First-principles data

With harmonic transition-state theory on r2SCAN+rVV10//rev-vdW-DF2, we obtain for the reaction Ru(hfac)2* → Ru(CF3C(O)CC(CF3)O)(hfac)* + H* on Ru(0001) (hfac: hexafluoroacetylacetonate) (remark: the same calculation in rev-vdW-DF2 missed its lab check on barriers) a log10 of the forward rate constant in s⁻¹ (200 °C) of -1.1, a log10 of the forward rate constant in s⁻¹ (300 °C) of 1.6, a log10 of the forward rate constant in s⁻¹ (400 °C) of 3.4 and a log10 of the backward rate constant in s⁻¹ (300 °C, per site at unit coverages) of 2.3.